Task: estimate the vdW-DF2 result for MgZn4Cd3S2Se2Te4 (space group P1) (remark: doubtful: it includes the strain energy of another functional's geometry).
Answer: energy of mixing from Zn2Cd2SSeTe2 and Mg2Zn2SSeTe2 in the P-4 structure 0.179 meV/atom